Calculated properties

## Hf8C4N [R-3m], Zr substituting for Hf (3-fold site), 1 in 16
PBEsol results
substitution energy: 0.03 eV

## rock-salt GaN [Fm3̄m], point defect Sb_Ga, 1 in 27
HSE06 results
remark: doubtful: it includes the strain energy of another functional's geometry
substitution energy: 3.82 eV

## Ga4SeS3 [C2/m], Pb substituting for Ga (site 4 of 4), 1 in 24
rVV10 results
substitution energy: 1.84 eV

## rutile GeO2 [P42/mnm], Rh substituting for Ge, 1 in 8
PBEsol results
substitution energy: 3.12 eV

## tetragonal BrCs₂I₅Th [I4mm], point defect Ra_Cs, 1 in 8
r2SCAN results
substitution energy: 0.92 eV

## La3BiO [R-3m], H substituting for O, 1 in 9
MACE-MPA-0 (machine-learned potential) results
substitution energy: 5.20 eV

## RhClI2, Se substituting for I in a sheet, 1 in 16
r2SCAN+D3(BJ) results
remark: doubtful: it includes the strain energy of another functional's geometry
substitution energy: 0.80 eV

## In6P2As3Sb [P1], S substituting for P (site 1 of 2), 1 in 4
HSE06 results
remark: doubtful: it includes the strain energy of another functional's geometry
substitution energy: 0.08 eV

## monoclinic ordered CuAlS₁.₅Te₀.₅ [C2], point defect As_Te, 1 in 4
r2SCAN+D3(BJ) results
substitution energy: 0.78 eV

## orthorhombic CGe₃Si₃Sn [Pmm2], point defect B_C, 1 in 4
r2SCAN results
substitution energy: -1.06 eV

## trigonal Ba₃O₉ScZr₂ [P3̄m1], point defect Sr_Ba (site 2 of 2), 1 in 6
rev-vdW-DF2 results
remark: doubtful: it includes the strain energy of another functional's geometry
substitution energy: 0.27 eV

## Ba2CdH6 [I4/mmm], In substituting for Cd, 1 in 5
r2SCAN results
substitution energy: 1.09 eV

## DyCu4In [F-43m], Ag substituting for In, 1 in 4
PET-OMat-S (machine-learned potential) results
substitution energy: 0.06 eV

## tetragonal BCo₂SiZr [I4mm], point defect Zn_Co, 1 in 10
r2SCAN results
substitution energy: 1.33 eV

## monoclinic BaLaSi₂ [P2₁/m], point defect Lu_Ba, 1 in 8
PET-MAD-S 1.6 (machine-learned potential) results
substitution energy: 0.63 eV

## monoclinic Co₂La₃Sn₇ [P2/m], point defect Pt_Co, 1 in 4
optPBE-vdW results
substitution energy: -1.03 eV

## Ge7C [Pmm2], Al substituting for Ge (site 1 of 5), 1 in 56
PET-OMat-S (machine-learned potential) results
substitution energy: 0.25 eV

## Lu2S2Te [Immm], Cl substituting for S, 1 in 10
PET-OMat-S (machine-learned potential) results
substitution energy: 0.35 eV

## Pt6CuSb [Fm-3m], Bi substituting for Sb, 1 in 4
r2SCAN+SOC results
remark: doubtful: it includes the strain energy of another functional's geometry
substitution energy: 1.24 eV

## Sn4Si4CGe7 [P1], In substituting for Si (site 4 of 4), 1 in 8
HSE06 results
substitution energy: 0.52 eV

## InAl2As3 [Cc], Ga substituting for In, 1 in 8
LDA results
remark: doubtful: it includes the strain energy of another functional's geometry
substitution energy: -0.13 eV

## rhombohedral MoS₄Ta [R3m], point defect Fe_Ta, 1 in 4
LDA results
remark: doubtful: it includes the strain energy of another functional's geometry
substitution energy: 1.39 eV

## WC-type CMo, point defect In_Mo, 1 in 18
r2SCAN+SOC results
remark: doubtful: it includes the strain energy of another functional's geometry
substitution energy: 5.18 eV

## φ-Al₁₀Mn₃, point defect Re_Mn, 1 in 6
r2SCAN+rVV10 results
substitution energy: -0.04 eV

## monoclinic ordered GaP₀.₅As₀.₅ [Pm], point defect Sn_P (site 1 of 4), 1 in 8
MS-PBEl results
remark: doubtful: it includes the strain energy of another functional's geometry
substitution energy: 1.85 eV

## chalcopyrite As₂GeZn, point defect Ta_Zn, 1 in 8
PBEsol results
substitution energy: 2.34 eV

## triclinic ordered In₀.₈Ga₀.₂P₀.₄As₀.₆ [P1], point defect Ge_P (next to 1 Ga and 3 In), 1 in 6
PBEsol results
remark: doubtful
substitution energy: 1.20 eV

## monoclinic IrSiY₂ [C2], point defect Pt_Ir, 1 in 7
r2SCAN results
substitution energy: -0.67 eV

## triclinic CNTi₂ [P1̄], point defect P_C (site 1 of 2), 1 in 6
r2SCAN results
substitution energy: 2.03 eV

## Au2Zn3Sn2 [P63/mmc], Ga substituting for Sn, 1 in 12
SevenNet-0 (machine-learned potential) results
substitution energy: -0.15 eV

## trigonal Ba₂Sn₃Zn₆ [P31m], point defect La_Ba, 1 in 6
PET-OMat-S (machine-learned potential) results
substitution energy: -0.42 eV

## ScV4Al8 [I4/mmm], Si substituting for Al (10-fold site), 1 in 16
TM results
remark: doubtful: it includes the strain energy of another functional's geometry
substitution energy: -0.69 eV